r2SCAN meta-GGA gives CaY$_2$Ga$_6$ in P6/mmm, #191 a field gradient Vzz (Ga) of 1.78 ×10²¹ V/m², a field gradient's asymmetry (Ga) of 0.14, a quadrupole coupling size (Ga) of 7.34 MHz and a highest NQR line (Ga) of 3.68 MHz.
r2SCAN meta-GGA predicts that La$_5$NS$_4$ in R-3m, #166 has a field gradient Vzz (N) of 0.06 ×10²¹ V/m², a field gradient's asymmetry (N) of 0.00, a quadrupole coupling size (N) of 0.029 MHz and a highest NQR line (N) of 0.022 MHz.
r2SCAN meta-GGA predicts that ZrRhIn$_2$ in I4/mmm, #139 has a field gradient Vzz (Zr) of 1.03 ×10²¹ V/m², a field gradient's asymmetry (Zr) of 0.00, a quadrupole coupling size (Zr) of 4.38 MHz, a highest NQR line (Zr) of 1.31 MHz, a field gradient Vzz (Rh) of -4.91 ×10²¹ V/m² and a field gradient's asymmetry (Rh) of 0.00.
r2SCAN meta-GGA gives Rb$_3$Li$_2$F$_6$ in Fmmm, #69 a field gradient Vzz (Li) of -0.03 ×10²¹ V/m².